First-principles data

At the hybrid DFT (HSE06) level, Ba3 O9 Ru2 Zr1 [#194] shows a D(E) averaged from about 0.4 eV below to about 0.4 eV above EF of 0.326 states/eV per atom.
At the DFT (r2SCAN) level, Fe(Cr)⁰ in C1 Cr1 Fe2 Sn1 [#123] (relative to the pure elements, supercell of 30 atoms) shows an E_form of 0.26 eV.
At the SevenNet-0 (machine-learned potential) level, Be1 Hg4 S5 [#82] shows a bulk modulus K of 52 GPa.
At the DFT (r2SCAN) level, Au(Co) in Al9 Co1 Mo1 Ru1 [#146] (1 out of 4) (remark: doubtful: the cells may differ in a second way, such as a distortion that only some of them made, so their differences needn't come from the stated change) shows a substitution energy of -0.20 eV.
At the DFT (PBEsol) level, Ag1 Ca2 N1 [#63] shows a mean atomic volume of 19.7 Å3/atom.
At the DFT (r2SCAN) level, HfTiAg2 [P4mm] shows a calculated band-gap energy of 0.00 eV.
At the DFT (r2SCAN) level, the (11-20) face of Cu3 Ni2 Pt1 [#187] (slab thickness = 6.4 Å) shows a mean nearest-neighbour distance of 2.425 Å, a slab thickness between the outermost nuclei of 5.450 Å and a min. internuclear distance of 2.292 Å.
According to DFT (r2SCAN), V(Sr)⁰ in Ca2 Pt1 Sr1 [#62] (relative to the pure elements, supercell of 32 atoms) (remark: doubtful) has an E_form of 1.60 eV.
According to DFT (PBEsol), the (11-20) face of Fe2 Ni5 [#166] (slab thickness = 3.7 Å) has an electron work function of 4.47 eV.
According to hybrid DFT (HSE06), the (001) face of Ag3 S3 Te1 [#11] (slab thickness = 8.1 Å) has an electron work function of 5.31 eV.
According to DFT (PBEsol), the (100) surface of Ti2Pd3 [Cmcm] (21.1 Å film) has an electron work function of 4.86 eV.
At the DFT (LDA) level, the (11-20) face of Au1 La1 O1 [#166] (slab thickness = 10.1 Å) shows a CBM depth below vacuum of 3.17 eV.